Task: estimate the r²SCAN result for a v_V^0 center in triclinic manganese(II) pyrovanadate (space group #2) (66-atom cell).
Answer: average outward displacement of the defect's nearest neighbors 0.256 Å and maximum host-atom displacement Δr_max 0.905 Å

Task: estimate the r²SCAN+SOC result for a Zr_Ti center (next to 3 Se and 3 Te) in trigonal Ti2Pd3Te8Se2 (space group #156) (1 in 6) (remark: doubtful: it includes the strain energy of another functional's geometry).
Answer: substitutional energy -0.9 eV

Task: estimate the HSE result for a Ni_Rh center (site 1 of 2) in tetragonal V5Rh4Pd (space group #123) (25% Ni).
Answer: density of states within about 0.4 eV of the Fermi energy 0.766 states/eV per atom

In experiments on bulk Po (Pm-3m), the band gap is 0 eV (metallic, no gap).
Task: estimate the r²SCAN+SOC result for a (111)-oriented simple cubic polonium surface (11.4 Å film).
Answer: calculated E_gap 0.0 eV

Q: What does GGA-PBEsol give for the (110) surface of MgScCuZn (space group F-43m) (4.5 Å film)?
A: The work function φ is 4.0 eV.

Q: What does HISS+SOC give for a (11-20)-oriented rhombohedral InGaP2 surface (space group #166) (4.0 Å film)?
A: The ionization energy is 5.5 eV.

Q: What does GGA-PBEsol give for a Mn_Ru center in tetragonal YRu2Ga2B (space group #123) (1 in 8)?
A: The substitutional energy is 0.6 eV.

Q: What does MACE-MPA-0 (machine-learned potential) give for a (010)-oriented orthorhombic MgCd2SSe2 surface (space group #36) (7.3 Å film)?
A: The surface energy σ is 0.3 J/m².

Q: What does HSE give for a (010)-oriented monoclinic Cs3IrF6 surface (space group #12) (9.6 Å film)?
A: The ionization energy is 4.7 eV.

Task: estimate the optB88-vdW result for a (11-20)-oriented hexagonal La2PdCuGe2 surface (space group #187) (4.3 Å film).
Answer: calculated E_gap 0.0 eV

Task: estimate the r²SCAN result for a Ti_In center (11-fold site) in trigonal Pd2In3 (space group #164) (11.1% Ti).
Answer: density of states within about 0.4 eV of the Fermi energy 0.378 states/eV per atom

Q: What does HISS give for a sheet of W2S3Te (remark: doubtful: the k-mesh, or the interpolation on it, may be too coarse)?
A: The EA is 4.2 eV.